Q: What does PBEsol give for the (11-20) surface of Ti4InGeN2 (P-6m2) (6.0 Å film)?
A: The work function Φ is 3.64 eV.

Q: What does HSE06 give for Zn substituting for Al in ScIn2AlN4 (P3m1) (1 in 4)?
A: The theoretical max. energy gap near EF is 1.623 eV, the theoretical energy gap between occupied and unoccupied states is 0.000 eV, the total spin moment ms of the cell is 1 μ_B and the largest local spin magnetic moment μ_spin is 0.295 μ_B.

Task: estimate the HSE06 result for Mn₂SnF₆(112̄0) surface (P3̄1m) (5.5 Å thick layer).
Answer: total magnetic moment per atom 1.11 μ_B/atom

Q: What does PBEsol+D3(BJ) give for a nanosheet of BiSb₅SeTe₈ (Cm) (1-layer slab) (remark: doubtful: it includes the strain energy of another functional's geometry)?
A: The formation enthalpy is 0.00 eV per atom.